formula & space group & method & theoretical E$_{g}$ (with SOC) [eV] \\
\hline
Pd5HgS & P4/mmm & hybrid DFT (HSE06) & 0.00 \\
Pt$_{2}$Cm$_{5}$O$_{12}$ & No. 12 & DFT (r2SCAN) & 0.00 \\
KPu$_{2}$F$_{6}$ & No. 139 & r2SCAN+U & 0.00 \\
TlCuPaTe4 & P21/m & hybrid DFT (HSE06) & 0.00 \\
BaCaZr$_{8}$(PO$_{4}$)$_{12}$ & No. 2 & hybrid DFT (HSE06) & 6.30 \\
La$_{6}$Bi$_{3}$SbAs$_{2}$ & No. 12 & hybrid DFT (HSE06) & 0.00 \\
Ag$_{2}$AuSiS$_{4}$ & No. 121 & DFT (r2SCAN) & 0.00 \\
EuCrAmSnO$_{6}$ & No. 216 & r2SCAN+U & 0.00 \\
Tl2AgTeO6 & R3 & DFT (r2SCAN) & 0.00 \\
Sn$_{4}$BiSb$_{3}$ & No. 221 & r2SCAN+rVV10 & 0.00 \\
NpOSe & No. 129 & DFT (r2SCAN) & 0.00 \\
MgZrPd2Bi2 & I-42d & hybrid DFT (HSE06) & 0.00 \\
BaCo$_{4}$Sn$_{6}$ & No. 121 & DFT (r2SCAN) & 0.00 \\
FeNi4Pt & C2/m & DFT (r2SCAN) & 0.00 \\
Mg3Pd2Pt2 & C2/m & DFT (r2SCAN) & 0.00 \\
Pb2AsI & R-3m & hybrid DFT (HSE06) & 0.00 \\